Q: What does r²SCAN give for Zn2SnS4 (I-42m) (at 300 K)?
A: The frequency at 50% cumulative lattice thermal conductivity for 100 nm grains is 55 cm^-1 and the frequency at 90% cumulative lattice thermal conductivity for 100 nm grains is 97 cm^-1.